Calculated properties

RPBE//rev-vdW-DF2 gives CH2NC* + O* → CHNC* + OH* on Ru(0001) an E_a relative to separately adsorbed reactants of 1.80 eV. rev-vdW-DF2 predicts that CHCHCHCHCHCH* + O* → CHCHCHCHCHC* + OH* on Rh(111) (remark: this method missed its lab check) has an E_a relative to separately adsorbed reactants of 1.41 eV. RPBE//rev-vdW-DF2 predicts that the elementary step Si3H8* + Cl* → SiH3SiH2SiH2* + HCl* on Ni/Si-terminated NiSi(111) has an E_a relative to separately adsorbed reactants of 1.37 eV. optB88-vdW//rev-vdW-DF2 gives the conversion of Al(N(CH3)2)* + H* to Al* + HN(CH3)2* over RhAl(110) (Al/Rh-terminated) (remark: the same calculation in rev-vdW-DF2 missed its lab check; the saddle is only one stage's, and another may be higher; DFT didn't follow the whole path) an E_a relative to separately adsorbed reactants of 1.19 eV. r²SCAN+rVV10//rev-vdW-DF2 gives C2H4* + O* → CH2CH* + OH* on Ni(111) (remark: the same calculation in rev-vdW-DF2 missed its lab check) an E_a relative to separately adsorbed reactants of 1.16 eV. RPBE//rev-vdW-DF2 predicts that MoO2F2* + H* → MoO2F* + HF* on Mo(110) (remark: only an estimate, as no saddle converged) has an E_a relative to separately adsorbed reactants of 2.00 eV. RPBE//rev-vdW-DF2 gives the Mo(OH)* + H* → Mo* + H2O* step on the Si-terminated (110) facet of Mo5Si3 (remark: probably too high; only an estimate, as no saddle converged; the top lies below the separated reactants or products) an E_a relative to separately adsorbed reactants of 1.71 eV. optB88-vdW//rev-vdW-DF2 gives CHCHCC(C)O* + O* → CCHCC(C)O* + OH* on Ir(211) (remark: the same calculation in rev-vdW-DF2 missed its lab check) an E_a relative to separately adsorbed reactants of 2.09 eV. rev-vdW-DF2 gives CHCHCHCHCH* + O* → CHCHCHCHC* + OH* on Co(0001) (remark: this method missed its lab check) an E_a relative to separately adsorbed reactants of 1.11 eV. r²SCAN+rVV10//rev-vdW-DF2 gives the reaction of adsorbed Ti(C2H5)F3 with adsorbed H to form adsorbed TiF3 and adsorbed C2H6 on the Al-terminated (110) facet of Al3Ti (remark: the same calculation in rev-vdW-DF2 missed its lab check) an E_a relative to separately adsorbed reactants of 0.78 eV. rev-vdW-DF2 predicts that the formation of TaNI2* and HI* from TaNI3* and H* on the nitrogen-terminated (10-11) facet of ε-TaN (remark: this method missed its lab check; the barrier may be too low, as DFT didn't follow the whole path; the saddle is mainly another motion than the bond's breaking) has an E_a relative to separately adsorbed reactants of 2.62 eV. rev-vdW-DF2 gives the surface reaction Al(CH3CH(CH2)CH3)3(ads) + CuCl(ads) → Al(CH3CH(CH2)CH3)3Cl(ads) + Cu(ads) on θ-CuAl2(001) with Al termination (remark: this method missed its lab check; only an estimate, as no saddle converged; further bonds break past the saddle) an E_a relative to separately adsorbed reactants of 0.94 eV. r²SCAN+rVV10//rev-vdW-DF2 gives the reaction Al(N(CH3)2)2* + TiF4* → Al(N(CH3)2)2F* + TiF3* on Al-terminated γ-TiAl(110) (remark: the same calculation in rev-vdW-DF2 missed its lab check; the slab's lower magnetic state isn't used) an E_a relative to separately adsorbed reactants of 0.48 eV. r²SCAN+rVV10//rev-vdW-DF2 predicts that the elementary step TiNBr2* + H* → TiNBr* + HBr* on N/Ti-terminated TiN(100) (remark: the same calculation in rev-vdW-DF2 missed its lab check; freeing the products takes more than this barrier; only an estimate, as no saddle converged; a reactant or product has no intact minimum) has an E_a relative to separately adsorbed reactants of 2.42 eV. rev-vdW-DF2 gives the reaction TiF* + H* → Ti* + HF* on Si-terminated C54-TiSi2(111) (remark: this method missed its lab check; the saddle is only one stage's, and another may be higher; DFT didn't follow the whole path; the saddle is mainly another motion than the bond's breaking) an E_a relative to separately adsorbed reactants of 2.21 eV. optB88-vdW//rev-vdW-DF2 predicts that the reaction Si2H6* + F* → SiH3SiH2* + HF* on Si-terminated tetragonal MoSi2(112) (remark: the same calculation in rev-vdW-DF2 missed its lab check; a lower path, on which other bonds change too, may exist) has an E_a relative to separately adsorbed reactants of 1.98 eV. RPBE//rev-vdW-DF2 predicts that the reaction NH3* + F* → NH2* + HF* on Ni-terminated δ-Ni2Si(100) (axes b < a < c) has an E_a relative to separately adsorbed reactants of 1.22 eV. optB88-vdW//rev-vdW-DF2 predicts that the reaction of adsorbed NH3 with adsorbed O to form adsorbed NH2 and adsorbed OH on the Si-terminated (111) facet of CoSi2 (remark: the same calculation in rev-vdW-DF2 missed its lab check; a lower minimum lies just before the saddle; the top lies below the separated reactants or products) has an E_a relative to separately adsorbed reactants of -0.31 eV. r²SCAN+rVV10//rev-vdW-DF2 gives the MoCl5(a) + H(a) → MoCl4(a) + HCl(a) step on a β-Mo2N(001) slab with both Mo and N in the terminating layer (remark: the same calculation in rev-vdW-DF2 missed its lab check; may include the slab's own magnetism; only an estimate, as no saddle converged; further bonds break past the saddle) an E_a relative to separately adsorbed reactants of 1.93 eV. optB88-vdW//rev-vdW-DF2 predicts that the reaction CH3C(N)CHO* + O* → CH3C(N)CO* + OH* on Cu(111) (remark: the same calculation in rev-vdW-DF2 missed its lab check) has an E_a relative to separately adsorbed reactants of 1.19 eV. optB88-vdW//rev-vdW-DF2 predicts that the elementary step Al(CH3CH(CH2)CH3)3F* + IrF5* → Al(CH3CH(CH2)CH3)2F* + Ir(CH3CH(CH2)CH3)F5* on the mixed Al/Ir termination of IrAl(110) (remark: the same calculation in rev-vdW-DF2 missed its lab check; a bond is so stretched that an adsorbate may be little more than its pieces; the path may rise further; the barrier may be far too high, as the path may not begin at the reactant's lowest pose; the path may not begin at the reactant's pose; only an estimate, as no saddle converged) has an E_a relative to separately adsorbed reactants of 3.16 eV. r²SCAN+rVV10//rev-vdW-DF2 gives the reaction of adsorbed MoF6 with adsorbed Si to form adsorbed MoF5 and adsorbed SiF on the Si-terminated (110) facet of Mo3Si (remark: the same calculation in rev-vdW-DF2 missed its lab check) an E_a relative to separately adsorbed reactants of 0.99 eV. optB88-vdW//rev-vdW-DF2 predicts that the reaction NH2* + O* → NH* + OH* on Si-terminated NiSi2(111) (remark: the same calculation in rev-vdW-DF2 missed its lab check) has an E_a relative to separately adsorbed reactants of 0.32 eV. RPBE//rev-vdW-DF2 predicts that the reaction Hf(N(CH3)2)* + H* → Hf* + HN(CH3)2* on Si-terminated HfSi(210) (axes b < c < a) (remark: a lower minimum lies just before the saddle; only an estimate, as no saddle converged) has an E_a relative to separately adsorbed reactants of 1.09 eV. RPBE//rev-vdW-DF2 gives the reaction Co(acac)3* + H* → Co(acac)2* + Hacac* on Co/Si-terminated CoSi(100) (Hacac: acetylacetone (enol), acac: acetylacetonate) (remark: the saddle is only one stage's, and another may be higher; DFT didn't follow the whole path) an E_a relative to separately adsorbed reactants of 1.01 eV. RPBE//rev-vdW-DF2 gives the reaction AlCl* + H* → Al* + HCl* on Al/Ni-terminated NiAl(110) an E_a relative to separately adsorbed reactants of 2.24 eV.